DFT results

Calculations on monoclinic ordered Hf₀.₅Ti₀.₅GeSi (space group C2) with LAK yield a density of states within about 0.4 eV of the Fermi level of 0.311 states/eV per atom. With LDA, we obtain for orthorhombic MoN₃Nb₂ (space group Cmcm) a density of states within about 0.4 eV of the Fermi level of 0.321 states/eV per atom. With r²SCAN, we obtain for Ti2CN (space group P4/mmm) a density of states within about 0.4 eV of the Fermi level of 0.294 states/eV per atom. Calculations on a Ga substitutional on Al (GaAl) (next to 9 Al and 5 Ru) in tetragonal Al₃Ru₂ (space group I4/mmm) (substituted fraction x = 1/27) with GGA-PBEsol yield a density of states within about 0.4 eV of the Fermi level of 0.332 states/eV per atom. Calculations on a neutral Ta vacancy in TaNbN2 (space group Imm2) (32-atom cell) with PW91 yield a density of states within about 0.4 eV of the Fermi level of 0.214 states/eV per atom. With GGA-PBE, we obtain for Zr substituting for Sc in rock-salt ScN (space group Fm-3m) (1 in 16) a density of states within about 0.4 eV of the Fermi level of 0.072 states/eV per atom. With AM05, we obtain for an Ag substitutional on Ni (AgNi) in tetragonal CoNiSi₄ (space group P4/mmm) (substituted fraction x = 1/4) a density of states within about 0.4 eV of the Fermi level of 0.203 states/eV per atom. With LDA, we obtain for a Pt substitutional on Ni (PtNi) in tetragonal Co₂NiSi₆ (space group I4/mmm) (substituted fraction x = 1/5) a density of states within about 0.4 eV of the Fermi level of 0.255 states/eV per atom. With GGA-PBEsol, we obtain for hexagonal Be₃Mg (space group P6̄m2) a density of states within about 0.4 eV of the Fermi level of 0.155 states/eV per atom, a shear modulus (Hill average) of 74.74 GPa, a Young's modulus (Hill average) of 171.1 GPa, an elastic constant C11 of 156.8 GPa, an elastic constant C12 of 46.30 GPa and an elastic constant C13 of 26.59 GPa. Calculations on B substituting for Sn in MgSnSb2 (space group R3m) (1 in 7) with r²SCAN yield a density of states within about 0.4 eV of the Fermi level of 0.247 states/eV per atom. Calculations on Zr substituting for Ti in HfTiN2 (space group P4/mmm) (25% Zr) with r²SCAN yield a density of states within about 0.4 eV of the Fermi level of 0.390 states/eV per atom. Calculations on S substituting for N (next to 6 W) in TaW2N3 (space group P-6m2) (1 in 12) with GGA-PBE yield a density of states within about 0.4 eV of the Fermi level of 0.410 states/eV per atom. Calculations on Sb substituting for Sn (site 1 of 2) in a sheet of TaSn3Se8 (1 in 6) with GGA-PBEsol yield a density of states within about 0.4 eV of the Fermi level of 0.185 states/eV per atom. Calculations on a C substitutional on N (CN) in hexagonal zirconium mononitride (space group P6₃/mmc) (12.5% C-doped) with r²SCAN yield a density of states within about 0.4 eV of the Fermi level of 0.246 states/eV per atom. With WC, we obtain for Li2IrIn (space group F-43m) a density of states within about 0.4 eV of the Fermi level of 0.318 states/eV per atom. Calculations on neutral B at an interstitial site (Bᵢ) in C15 HfZn₂ (space group Fd3̄m) (24-atom host supercell) with r²SCAN yield a density of states within about 0.4 eV of the Fermi level of 0.697 states/eV per atom. Calculations on fluorite-type Ga₂Pt (space group Fm3̄m) with r²SCAN (remark: doubtful) yield a density of states within about 0.4 eV of the Fermi level of 0.416 states/eV per atom. With GGA-PBE, we obtain for a neutral Mo vacancy (next to 4 Ir and 8 Mo) in Mo6IrCu (space group P4/mmm) (32-atom cell) a density of states within about 0.4 eV of the Fermi level of 0.864 states/eV per atom. With GGA-PBE, we obtain for a sheet of nickel phosphorus triselenide (remark: not the ground state) a density of states within about 0.4 eV of the Fermi level of 0.412 states/eV per atom, a spin polarisation near the Fermi level of 0.94 % and a largest spin moment on one atom of 1.080 μB. With GGA-PBE, we obtain for gold (remark: doubtful) a density of states within about 0.4 eV of the Fermi level of 0.278 states/eV per atom. Calculations on a Bi substitutional on Re (BiRe) in a sheet of MoReS₄ (25% Bi-doped, at an in-plane biaxial strain of +1.6%) with r²SCAN yield a density of states within about 0.4 eV of the Fermi level of 0.150 states/eV per atom. With r²SCAN+D3(BJ), we obtain for S substituting for C in rock-salt HfC (space group Fm-3m) (1 in 27) a density of states within about 0.4 eV of the Fermi level of 0.134 states/eV per atom. Calculations on Na substituting for Ti in TiAl3 (space group C2/m) (1 in 8) with GGA-PBEsol yield a density of states within about 0.4 eV of the Fermi level of 0.355 states/eV per atom. Calculations on orthorhombic AgAu₇In₃Ni₅ (space group Amm2) with GGA-PBEsol yield a density of states within about 0.4 eV of the Fermi level of 0.624 states/eV per atom.